When H at the Σ9 symmetric tilt grain boundary with [1$\bar{1}$0] tilt axis and (114) habit plane in fcc Ir (most stable interstitial site, one solute atom per 1.25 nm²) is calculated with r2SCAN (remark: this method missed its lab check), the segregation energy with respect to the interstitial solute in bulk Ir (negative if bound) is -0.80 eV.